[Boltzmann equation in r2SCAN] BaCaFeN2 [C2/m, no. 12] (remark: without scattering by spins): κL,max/κL,min (r2SCAN, 300 K) = 1.6, lattice thermal conductivity along the least conductive direction at room temperature (r2SCAN) = 4.79 W/mK, lattice thermal conductivity (κxx + κyy + κzz)/3 at room temperature (r2SCAN, BTE) = 6.21 W/mK
[Boltzmann equation in r2SCAN] SrCa2Co3N3 [P42/mmc, no. 131] (remark: without scattering by spins): κL,max/κL,min (r2SCAN, 300 K) = 5.3, lattice thermal conductivity along the least conductive direction at room temperature (r2SCAN) = 4.58 W/mK, lattice thermal conductivity (κxx + κyy + κzz)/3 at room temperature (r2SCAN, BTE) = 17.80 W/mK
[Boltzmann equation in r2SCAN] LaRh3O6 [Cmmm, no. 65] (remark: without scattering by electrons or spins; metallic, and in good metals electrons carry most of the heat; the lattice part leaves out scattering by electrons, so may be too high): κL,max/κL,min (r2SCAN, 300 K) = 1.3, lattice thermal conductivity along the least conductive direction at room temperature (r2SCAN) = 16.48 W/mK, lattice thermal conductivity (κxx + κyy + κzz)/3 at room temperature (r2SCAN, BTE) = 18.38 W/mK
[Boltzmann equation in r2SCAN] KLuMg6S8 [Fm-3m]: κL,max/κL,min (r2SCAN, 300 K) = 1, lattice thermal conductivity along the least conductive direction at room temperature (r2SCAN) = 2.01 W/mK, average frequency-normalised phonon broadening at room temperature at the r2SCAN level = 6.1 %, lattice thermal conductivity (κxx + κyy + κzz)/3 at room temperature (r2SCAN, BTE) = 2.01 W/mK
[Boltzmann equation in r2SCAN] monoclinic gadolinium sesquioxide [C2/m, no. 12] (remark: without scattering by spins): κL,max/κL,min (r2SCAN, 300 K) = 1.3, lattice thermal conductivity along the least conductive direction at room temperature (r2SCAN) = 2.43 W/mK, lattice thermal conductivity (κxx + κyy + κzz)/3 at room temperature (r2SCAN, BTE) = 2.89 W/mK [experimental value: Gd2O3 (Ia-3): thermal conductivity = 0.1 W/(cm K)]